Computed values

formula; symmetry; system; theory; result
PbMnI4; R-3m; Cl substituting for I (next to 3 Mn), 1 in 16; PBE+D3(BJ); "lattice constant a 4.235 Å; lattice constant c 41.77 Å; mean distance from the doped site to its 3 nearest neighbours 2.653 Å; change in volume per atom -1.389 %"
BiSbSeTe2; Pm; -; PBE+D3(BJ); "lattice constant a 7.372 Å; lattice constant b 4.249 Å; lattice constant c 10.09 Å; density 7.205 g/cm³; mean distance to the nearest neighbour 2.970 Å; β of the conventional cell 104.1 °"
NiFe; -; thin film exposing the (101) face, ~8 Å thick; GGA-PBE; "lattice constant a 2.514 Å; lattice constant b 4.372 Å; mean distance to the nearest neighbour 2.474 Å; height between the outermost atoms 6.139 Å"
SnCdSe2; P4/mmm; substitutional Al on the Cd site, 1-in-8 replacement; r²SCAN; "lattice constant a 4.132 Å; lattice constant c 5.840 Å; mean distance from the doped site to its 6 nearest neighbours 2.687 Å; change in volume per atom -0.397 %"